Q: What does r2SCAN give for the (110) surface plane of AgZnBeAlSe$_4$ (I-4)?
A: The surface energy is 0.59 J/m2.

Q: What does r2SCAN give for the (11-20) surface of Mg3V2O8 (R-3m)?
A: The surface energy is 1.24 J/m2.

Q: What does r2SCAN give for the (100) surface of Sr3Ca2YAlSn5O18 (P21)?
A: The surface energy is 1.38 J/m2.

Task: estimate the r2SCAN result for the (01-14) surface of GaGeP (P3m1) (remark: may be polar).
Answer: surface energy 1.00 J/m2